Calculated properties

Compound & Space group & System & Functional & Remark & γ_surf [J m⁻²] \\
\hline
triclinic Mg₃Zn₁₆AlO₂₁H₂₀F₁₉ & P1 & (101) facet & DFT-r2SCAN & - & 0.7 \\
triclinic Ru₃Sr₂O₁₀ & P1 & (-112) facet & DFT-r2SCAN & - & 0.6 \\
hexagonal Cu₃As & P6₃/mmc & (0001) facet & r2SCAN+rVV10 & - & 1.1 \\
tetragonal La₃₂BTe₂₃ & I-4 & (101) facet & r2SCAN+rVV10 & - & 1.0 \\
monoclinic Be₄ZnSe₅ & P2₁ & (30-4) facet & r2SCAN+rVV10 & - & 0.6 \\
RhBi4 & Im-3m & (111) surface & DFT-r2SCAN & perhaps lowered by a distortion & 0.2 \\
tetragonal Zr₂LaBaAsO₅ & P4/nmm & (001) facet & DFT-r2SCAN & - & 0.7 \\
cubic Mg₄As₂Se & Fd-3m & (110) facet & DFT-r2SCAN & - & 0.7 \\
tetragonal SnCd₁₄Te₁₆ & I-42m & (112) facet & r2SCAN+rVV10 & - & 0.4 \\
orthorhombic Al₂CO & Pna2₁ & (110) facet & DFT-r2SCAN & may be polar & 1.9 \\
NiPtSi2 & P21/m & (001) surface, no spin & DFT-r2SCAN & - & 1.6 \\
monoclinic La₂Te₃O₁₂ & C2/c & (110) facet & DFT-r2SCAN & - & 0.6 \\
tetragonal Pt₂Co₂Ca & I4/mmm & (112) facet & DFT-r2SCAN & - & 1.1 \\
rhombohedral Ga₆ZnNi₄Ge₂ & R-3m & (12-32) facet, no spin & DFT-r2SCAN & - & 1.0 \\
monoclinic Eu₂B₂O₅ & P2₁/c & (100) facet & DFT-r2SCAN & perhaps lowered by a distortion & 0.5 \\
Sc2Ti3B2C4 & P63/mmc & (11-22) surface & DFT-r2SCAN & - & 2.5 \\
rhombohedral Al₃₁ZnAs₃₁Po & R3m & (11-20) facet & DFT-r2SCAN & - & 0.8 \\
monoclinic CaSrSiO₄ & P2₁/c & (001) facet & r2SCAN+rVV10 & - & 1.1 \\
Cs2Rb2NaSnWO3F9 & R3m & (10-14) surface & DFT-r2SCAN & - & 0.3 \\
rhombohedral GaLuF₆ & R-3 & (11-20) facet & DFT-r2SCAN & - & 0.9 \\
rhombohedral Cd₁₃TeS₁₂ & R-3 & (01-12) facet & r2SCAN+rVV10 & - & 0.7 \\
Nb4Mn3Fe & Im-3m & (110) surface & DFT-r2SCAN & - & 2.3 \\
trigonal Os₃Ti₂Ge & P-3m1 & (10-11) facet & DFT-r2SCAN & - & 3.0 \\
tetragonal Al₂ZnGeAs₄ & P-42m & (101) facet & DFT-r2SCAN & - & 0.8 \\